DFT results

[DD-PBE0] H interstitial in amorphous In-W-O (In:W = 14:1), 156-atom sample no. 6 (remark: a learned potential made the glass; the activation energy is too high, to judge by measurements on In-Ga-Zn oxides): long-range migration barrier from the deepest site (charge +1) = 1.51 eV